Computed values

With r²SCAN+rVV10, we obtain for a neutral B atom on Ge's site in H-terminated Ge(111) (A = 1.25 nm² per surface cell) a mean length of the B atom's bonds to the host (in the top atomic layer) of 2.14 Å, a mean length of the B atom's bonds to the host (in the second atomic layer) of 2.12 Å, a mean length of the B atom's bonds to the host (in the third atomic layer) of 2.14 Å, a mean length of the B atom's bonds to the host (in the fourth atomic layer) of 2.15 Å, a mean length of the B atom's bonds to the host (in the eighth atomic layer) of 2.16 Å and a mean length of the B atom's bonds to the host (in the top atomic layer, without that site's H) of 2.10 Å.
Calculations on a neutral B atom on C's site in H-covered 4H-SiC(000-1) (0.98 nm² cell) with r²SCAN+rVV10 yield a mean length of the B atom's bonds to the host (in the top atomic layer) of 1.99 Å, a mean length of the B atom's bonds to the host (in the third atomic layer) of 1.96 Å, a mean length of the B atom's bonds to the host (in the fifth atomic layer) of 1.94 Å and a mean length of the B atom's bonds to the host (in the top atomic layer, without that site's H) of 1.91 Å.